Calculated properties

Formula	Space group	System	Functional	Remark	Isotropic ⁶⁹Ga hyperfine coupling a [MHz]	Axial ⁶⁹Ga hyperfine coupling b (A∥ = a + 2b) [MHz]
wurtzite GaN	P63mc	Si on Ga's site next to a vacancy of Ga, charge 0, spin 1, about C1 symmetry, nucleus: Ga with 4 N at 1.93 to 1.95 Å, 3.89 Å from the atom with the most spin	r2SCAN on HSE06 geometries	the ground state is unsure; the isotropic part lacks core polarization; in a test radical the isotropic part was over 25% off the all-electron value	-49.6	1.66
β-Ga2O3	C2/m, no. 12	C_i center, charge +3, spin 1/2, about Cs symmetry, nucleus: Ga with 4 O at 1.79 to 1.97 Å, 2.4 Å from the atom with the most spin, mean of 2 alike	PBEsol on HSE06 geometries	this charge is never the stable one; the isotropic part lacks core polarization	-27.9	3.68
InGaZnO4	P2/m, no. 10	v_Ga-H_i pair, Ga and Zn ordered in rows, charge -1, spin 1/2, about C1 symmetry, nucleus: Ga with 5 O at 1.86 to 2.18 Å, 1.89 Å from the atom with the most spin	PBEsol on HSE06 geometries	this charge is never the stable one; the isotropic part lacks core polarization	-68.1	-0.46